First-principles data

Q: What does r²SCAN+rVV10 give for B4C (Cm)?
A: The total magnetic moment per atom is 0.00 μB per atom.

Task: estimate the DFT-r2SCAN result for LuSeF (#62).
Answer: total magnetic moment per atom 0.00 μB per atom

Q: What does r²SCAN+U give for VSb2O6(OH) (#2)?
A: The total magnetic moment per atom is 0.00 μB per atom.

Task: estimate the r²SCAN+rVV10 result for Ca2Ge2ICl5 (P-3m1).
Answer: total magnetic moment per atom 0.00 μB per atom

Task: estimate the r²SCAN+U result for LiGeBO4 (#82).
Answer: total magnetic moment per atom 0.00 μB per atom

Task: estimate the r²SCAN+U result for Fe2O2Cl (#12).
Answer: total magnetic moment per atom 0.00 μB per atom

Q: What does DFT-HSE06 give for RbAuI4 (P21/c)?
A: The total magnetic moment per atom is 0.00 μB per atom.

Task: estimate the DFT-HSE06 result for tetragonal YOF (P4/nmm).
Answer: total magnetic moment per atom 0.00 μB per atom

Q: What does r²SCAN+rVV10 give for CsAs4O6F (P1)?
A: The total magnetic moment per atom is 0.00 μB per atom.

Q: What does DFT-HSE06 give for Sr2HgSn (#225)?
A: The total magnetic moment per atom is 0.00 μB per atom.

Q: What does DFT-r2SCAN give for KIrF7 (#146)?
A: The total magnetic moment per atom is 0.33 μB per atom.

Task: estimate the r²SCAN+rVV10 result for AgPb2YSe4 (#65).
Answer: total magnetic moment per atom 0.00 μB per atom